Simulation summary

Task: estimate the HSE06 hybrid DFT result for K3AcSb2O6 (P-3m1, no. 164).
Answer: computed minimum vertical gap between the valence and conduction bands 4.44 eV, computed electronic band gap Eg with SOC included 4.06 eV and computed lowest direct bandgap including spin-orbit interaction 4.35 eV